Q: What does r²SCAN give for hexagonal iron germanide (P6/mmm)?
A: The one-dimensional rms displacement of Fe atoms at 298 K is 0.068 Å and the one-dimensional rms displacement of Ge atoms at 298 K is 0.082 Å.

Task: estimate the r²SCAN+rVV10 result for BeCdSn2As4 (I-42m).
Answer: one-dimensional rms displacement of Be atoms at 298 K 0.105 Å, one-dimensional rms displacement of Cd atoms at 298 K 0.117 Å, one-dimensional rms displacement of Sn atoms at 298 K 0.096 Å and one-dimensional rms displacement of As atoms at 298 K 0.095 Å

Task: estimate the r²SCAN result for bismuth tungstate (Bi2WO6) (Pca2_1).
Answer: one-dimensional rms displacement of Bi atoms at 298 K 0.084 Å, one-dimensional rms displacement of W atoms at 298 K 0.062 Å and one-dimensional rms displacement of O atoms at 298 K 0.096 Å

Q: What does r²SCAN+rVV10 give for ordered Mg0.25Cd0.25Zn0.5Se (I-42m)?
A: The one-dimensional rms displacement of Mg atoms at 298 K is 0.119 Å, the one-dimensional rms displacement of Cd atoms at 298 K is 0.129 Å, the one-dimensional rms displacement of Zn atoms at 298 K is 0.121 Å and the one-dimensional rms displacement of Se atoms at 298 K is 0.107 Å.

Q: What does r²SCAN give for GeSi3 (P-4m2)?
A: The one-dimensional rms displacement of Ge atoms at 298 K is 0.078 Å and the one-dimensional rms displacement of Si atoms at 298 K is 0.078 Å.

Task: estimate the r²SCAN result for Zr5Ir3 (P6_3/mcm).
Answer: one-dimensional rms displacement of Zr atoms at 298 K 0.079 Å and one-dimensional rms displacement of Ir atoms at 298 K 0.080 Å

Task: estimate the r²SCAN result for BaEu2ZnO5 (Pnma).
Answer: one-dimensional rms displacement of Ba atoms at 298 K 0.095 Å, one-dimensional rms displacement of Eu atoms at 298 K 0.066 Å, one-dimensional rms displacement of Zn atoms at 298 K 0.076 Å and one-dimensional rms displacement of O atoms at 298 K 0.095 Å

Task: estimate the r²SCAN result for NiTi3S6 (P-31c).
Answer: one-dimensional rms displacement of Ni atoms at 298 K 0.094 Å, one-dimensional rms displacement of Ti atoms at 298 K 0.085 Å and one-dimensional rms displacement of S atoms at 298 K 0.077 Å

Q: What does r²SCAN give for KH2PO2 (C2/c)?
A: The one-dimensional rms displacement of K atoms at 298 K is 0.161 Å, the one-dimensional rms displacement of H atoms at 298 K is 0.275 Å, the one-dimensional rms displacement of P atoms at 298 K is 0.161 Å and the one-dimensional rms displacement of O atoms at 298 K is 0.180 Å.

Task: estimate the r²SCAN result for CaRh2Sn (Fm-3m).
Answer: one-dimensional rms displacement of Ca atoms at 298 K 0.075 Å, one-dimensional rms displacement of Rh atoms at 298 K 0.078 Å and one-dimensional rms displacement of Sn atoms at 298 K 0.071 Å

Task: estimate the r²SCAN+rVV10 result for MgZrSe3 (P2_1/m).
Answer: one-dimensional rms displacement of Mg atoms at 298 K 0.119 Å, one-dimensional rms displacement of Zr atoms at 298 K 0.101 Å and one-dimensional rms displacement of Se atoms at 298 K 0.099 Å

Task: estimate the r²SCAN result for sodium indate (NaInO2) (R-3m).
Answer: one-dimensional rms displacement of Na atoms at 298 K 0.099 Å, one-dimensional rms displacement of In atoms at 298 K 0.065 Å and one-dimensional rms displacement of O atoms at 298 K 0.076 Å

Q: What does r²SCAN+rVV10 give for Ca2SnSe3 (P-3m1)?
A: The one-dimensional rms displacement of Ca atoms at 298 K is 0.097 Å, the one-dimensional rms displacement of Sn atoms at 298 K is 0.129 Å and the one-dimensional rms displacement of Se atoms at 298 K is 0.096 Å.

Task: estimate the r²SCAN+rVV10 result for Sr2MgSb2 (Cmc2_1).
Answer: one-dimensional rms displacement of Sr atoms at 298 K 0.123 Å, one-dimensional rms displacement of Mg atoms at 298 K 0.117 Å and one-dimensional rms displacement of Sb atoms at 298 K 0.110 Å

Q: What does r²SCAN+rVV10 give for BaC2O4·2H2O (P21/c)?
A: The one-dimensional rms displacement of Ba atoms at 298 K is 0.106 Å, the one-dimensional rms displacement of H atoms at 298 K is 0.178 Å, the one-dimensional rms displacement of C atoms at 298 K is 0.109 Å and the one-dimensional rms displacement of O atoms at 298 K is 0.136 Å.

Q: What does r²SCAN give for Mg2CrN3 (Cmc21)?
A: The one-dimensional rms displacement of Mg atoms at 298 K is 0.082 Å, the one-dimensional rms displacement of Cr atoms at 298 K is 0.059 Å and the one-dimensional rms displacement of N atoms at 298 K is 0.076 Å.

Q: What does r²SCAN give for ScIrO4 (P2_1/c)?
A: The one-dimensional rms displacement of Sc atoms at 298 K is 0.071 Å, the one-dimensional rms displacement of Ir atoms at 298 K is 0.051 Å and the one-dimensional rms displacement of O atoms at 298 K is 0.076 Å.

Q: What does r²SCAN give for CdBeS2 (P-4m2)?
A: The one-dimensional rms displacement of Cd atoms at 298 K is 0.108 Å, the one-dimensional rms displacement of Be atoms at 298 K is 0.103 Å and the one-dimensional rms displacement of S atoms at 298 K is 0.091 Å.

Task: estimate the r²SCAN result for aluminum selenate (Al2(SeO4)3) (R-3).
Answer: one-dimensional rms displacement of Al atoms at 298 K 0.073 Å, one-dimensional rms displacement of Se atoms at 298 K 0.069 Å and one-dimensional rms displacement of O atoms at 298 K 0.104 Å

Q: What does r²SCAN give for Ba4Ir3O10 (P2_1/c)?
A: The one-dimensional rms displacement of Ba atoms at 298 K is 0.095 Å, the one-dimensional rms displacement of Ir atoms at 298 K is 0.064 Å and the one-dimensional rms displacement of O atoms at 298 K is 0.096 Å.

Q: What does r²SCAN+U give for SrCo2(AsO4)2 (P-1)?
A: The one-dimensional rms displacement of Sr atoms at 298 K is 0.094 Å, the one-dimensional rms displacement of Co atoms at 298 K is 0.092 Å, the one-dimensional rms displacement of As atoms at 298 K is 0.078 Å and the one-dimensional rms displacement of O atoms at 298 K is 0.103 Å.

Q: What does r²SCAN give for K3HoSi2O7 (P63/mcm)?
A: The one-dimensional rms displacement of K atoms at 298 K is 0.122 Å, the one-dimensional rms displacement of Ho atoms at 298 K is 0.065 Å, the one-dimensional rms displacement of Si atoms at 298 K is 0.068 Å and the one-dimensional rms displacement of O atoms at 298 K is 0.106 Å.

Task: estimate the r²SCAN+U result for CrZrSnO6 (P4_2nm).
Answer: one-dimensional rms displacement of Cr atoms at 298 K 0.058 Å, one-dimensional rms displacement of Zr atoms at 298 K 0.069 Å, one-dimensional rms displacement of Sn atoms at 298 K 0.058 Å and one-dimensional rms displacement of O atoms at 298 K 0.075 Å

Q: What does r²SCAN give for Al4CO4 (Cmc21)?
A: The one-dimensional rms displacement of Al atoms at 298 K is 0.064 Å, the one-dimensional rms displacement of C atoms at 298 K is 0.066 Å and the one-dimensional rms displacement of O atoms at 298 K is 0.076 Å.